Calculated properties

According to r2SCAN + spin-orbit coupling, the Cs-Hg-Pb compound Cs2HgPb (space group Cmcm) has a valence-band spin-splitting energy of 0.00 meV, a VB spin-splitting coefficient α of 0.00 eV Å, a magnitude of the conduction-band spin splitting of 0.00 meV and a spin-splitting parameter α of the conduction band of 0.00 eV Å. At the r2SCAN + spin-orbit coupling level, silver cadmium oxide (Ag2CdO4) (space group I41/a) shows a valence-band spin-splitting energy of 0.00 meV, a VB spin-splitting coefficient α of 0.00 eV Å, a magnitude of the conduction-band spin splitting of 0.00 meV and a spin-splitting parameter α of the conduction band of 0.00 eV Å. At the r2SCAN + spin-orbit coupling level, C15H17NO (space group P21) shows a valence-band spin-splitting energy of 0.00 meV and a magnitude of the conduction-band spin splitting of 0.00 meV. According to r2SCAN + spin-orbit coupling, ClCoS (space group Pmmn) has a valence-band spin-splitting energy of 0.00 meV, a VB spin-splitting coefficient α of 0.00 eV Å, a magnitude of the conduction-band spin splitting of 0.00 meV and a spin-splitting parameter α of the conduction band of 0.00 eV Å. At the r2SCAN + spin-orbit coupling level, strontium bismuth zirconium oxide (SrBi2ZrO6) (space group R3) shows a valence-band spin-splitting energy of 24 meV and a magnitude of the conduction-band spin splitting of 600 meV. At the r2SCAN + spin-orbit coupling level, cesium thallium iodide (Cs4TlI5) (space group I4) shows a valence-band spin-splitting energy of 2 meV and a magnitude of the conduction-band spin splitting of 3 meV. At the r2SCAN + spin-orbit coupling level, Sr2O(CN2) (space group R-3m) shows a valence-band spin-splitting energy of 0.00 meV, a VB spin-splitting coefficient α of 0.00 eV Å, a magnitude of the conduction-band spin splitting of 0.00 meV and a spin-splitting parameter α of the conduction band of 0.00 eV Å. According to r2SCAN + spin-orbit coupling, ZrO2 (space group Pnma) has a valence-band spin-splitting energy of 0.00 meV, a VB spin-splitting coefficient α of 0.00 eV Å, a magnitude of the conduction-band spin splitting of 0.00 meV and a spin-splitting parameter α of the conduction band of 0.00 eV Å. According to r2SCAN + spin-orbit coupling, K3PS4 (space group Pnma) has a valence-band spin-splitting energy of 0.00 meV, a VB spin-splitting coefficient α of 0.00 eV Å, a magnitude of the conduction-band spin splitting of 0.00 meV and a spin-splitting parameter α of the conduction band of 0.00 eV Å. At the r2SCAN + spin-orbit coupling level, CsKO3Po (space group P-3m1) shows a valence-band spin-splitting energy of 0.00 meV, a VB spin-splitting coefficient α of 0.00 eV Å, a magnitude of the conduction-band spin splitting of 0.00 meV and a spin-splitting parameter α of the conduction band of 0.00 eV Å. According to r2SCAN + spin-orbit coupling, magnesium aluminum sulfide (MgAl2S4) (space group Fd-3m) has a valence-band spin-splitting energy of 0.00 meV, a VB spin-splitting coefficient α of 0.00 eV Å, a spin-orbit split-off energy of the conduction band of 0.007 eV, a magnitude of the conduction-band spin splitting of 0.00 meV and a spin-splitting parameter α of the conduction band of 0.00 eV Å. At the r2SCAN + spin-orbit coupling level, C3CsN3O (space group P21/c) shows a valence-band spin-splitting energy of 0.00 meV, a VB spin-splitting coefficient α of 0.00 eV Å, a magnitude of the conduction-band spin splitting of 0.00 meV and a spin-splitting parameter α of the conduction band of 0.00 eV Å. At the r2SCAN + spin-orbit coupling level, cerium aluminum carbide (CeAl4C4) (space group I4/m) shows a valence-band spin-splitting energy of 0.00 meV, a VB spin-splitting coefficient α of 0.00 eV Å, a magnitude of the conduction-band spin splitting of 0.00 meV and a spin-splitting parameter α of the conduction band of 0.00 eV Å. At the r2SCAN + spin-orbit coupling level, C4H12Cl3N4O2Rh (space group P-1) shows a valence-band spin-splitting energy of 0.00 meV, a VB spin-splitting coefficient α of 0.00 eV Å, a magnitude of the conduction-band spin splitting of 0.00 meV and a spin-splitting parameter α of the conduction band of 0.00 eV Å. At the r2SCAN + spin-orbit coupling level, RbNaPbO3 (space group C2/c) shows a valence-band spin-splitting energy of 0.00 meV, a VB spin-splitting coefficient α of 0.00 eV Å, a magnitude of the conduction-band spin splitting of 0.00 meV and a spin-splitting parameter α of the conduction band of 0.00 eV Å. At the r2SCAN + spin-orbit coupling level, C2HAg2ClN2S2 (space group P21/c) shows a valence-band spin-splitting energy of 0.00 meV, a VB spin-splitting coefficient α of 0.00 eV Å, a magnitude of the conduction-band spin splitting of 0.00 meV and a spin-splitting parameter α of the conduction band of 0.00 eV Å. According to r2SCAN + spin-orbit coupling, Rb5SrNbP4 (space group Cc) has a valence-band spin-splitting energy of 0.00 meV and a magnitude of the conduction-band spin splitting of 3 meV. According to r2SCAN + spin-orbit coupling, PbZrO3 (space group P21/c) has a valence-band spin-splitting energy of 0.00 meV, a VB spin-splitting coefficient α of 0.00 eV Å, a magnitude of the conduction-band spin splitting of 0.00 meV and a spin-splitting parameter α of the conduction band of 0.00 eV Å. At the r2SCAN + spin-orbit coupling level, Cu3Li2O8Sb (space group R-3) shows a valence-band spin-splitting energy of 0.00 meV, a VB spin-splitting coefficient α of 0.00 eV Å, a magnitude of the conduction-band spin splitting of 0.00 meV and a spin-splitting parameter α of the conduction band of 0.00 eV Å. At the r2SCAN + spin-orbit coupling level, thallium magnesium bromide (Tl2Mg3Br8) (space group C2/m) shows a valence-band spin-splitting energy of 0.00 meV, a VB spin-splitting coefficient α of 0.00 eV Å, a magnitude of the conduction-band spin splitting of 0.00 meV and a spin-splitting parameter α of the conduction band of 0.00 eV Å. According to r2SCAN + spin-orbit coupling, AsBaBiO5 (space group P-1) has a valence-band spin-splitting energy of 0.00 meV, a VB spin-splitting coefficient α of 0.00 eV Å, a magnitude of the conduction-band spin splitting of 0.00 meV and a spin-splitting parameter α of the conduction band of 0.00 eV Å. According to r2SCAN + spin-orbit coupling, AgISrTe (space group R-3m) has a valence-band spin-splitting energy of 0.00 meV, a VB spin-splitting coefficient α of 0.00 eV Å, a magnitude of the conduction-band spin splitting of 0.00 meV and a spin-splitting parameter α of the conduction band of 0.00 eV Å. At the r2SCAN + spin-orbit coupling level, Ti(SO4)2 (space group R3) shows a valence-band spin-splitting energy of 2 meV and a magnitude of the conduction-band spin splitting of 0.00 meV. According to r2SCAN + spin-orbit coupling, barium molybdenum nitride (Ba2MoN3) (space group P-1) has a valence-band spin-splitting energy of 0.00 meV, a VB spin-splitting coefficient α of 0.00 eV Å, a magnitude of the conduction-band spin splitting of 0.00 meV and a spin-splitting parameter α of the conduction band of 0.00 eV Å. According to r2SCAN + spin-orbit coupling, gallium selenide (GaSe) (space group C2/m) has a valence-band spin-splitting energy of 0.00 meV, a VB spin-splitting coefficient α of 0.00 eV Å, a magnitude of the conduction-band spin splitting of 0.00 meV and a spin-splitting parameter α of the conduction band of 0.00 eV Å. According to r2SCAN + spin-orbit coupling, Li2TaNbO6 (space group P4mm) has a valence-band spin-splitting energy of 0.00 meV and a magnitude of the conduction-band spin splitting of 0.00 meV. At the r2SCAN + spin-orbit coupling level, Ga4TeSe3 (space group P63mc) shows a valence-band spin-splitting energy of 0.00 meV, a magnitude of the conduction-band spin splitting of 0.00 meV and a spin-splitting parameter α of the conduction band of 0.07 eV Å. At the r2SCAN + spin-orbit coupling level, AtCl3Nb (space group Immm) shows a valence-band spin-splitting energy of 0.00 meV, a VB spin-splitting coefficient α of 0.00 eV Å, a magnitude of the conduction-band spin splitting of 0.00 meV and a spin-splitting parameter α of the conduction band of 0.00 eV Å. At the r2SCAN + spin-orbit coupling level, AlAsSe3 (space group C2/m) shows a valence-band spin-splitting energy of 0.00 meV, a VB spin-splitting coefficient α of 0.00 eV Å, a magnitude of the conduction-band spin splitting of 0.00 meV and a spin-splitting parameter α of the conduction band of 0.00 eV Å. At the r2SCAN + spin-orbit coupling level, CaBi2O4 (space group R-3m) shows a valence-band spin-splitting energy of 0.00 meV, a VB spin-splitting coefficient α of 0.00 eV Å, a magnitude of the conduction-band spin splitting of 0.00 meV and a spin-splitting parameter α of the conduction band of 0.00 eV Å. According to r2SCAN + spin-orbit coupling, silver mercury chloride (AgHgCl) (space group Pmn21) has a valence-band spin-splitting energy of 34 meV, a magnitude of the conduction-band spin splitting of 0.00 meV and a spin-splitting parameter α of the conduction band of 0.13 eV Å. According to r2SCAN + spin-orbit coupling, Rb2CaBe2Se4 (space group C2/m) has a valence-band spin-splitting energy of 0.00 meV, a VB spin-splitting coefficient α of 0.00 eV Å, a magnitude of the conduction-band spin splitting of 0.00 meV and a spin-splitting parameter α of the conduction band of 0.00 eV Å.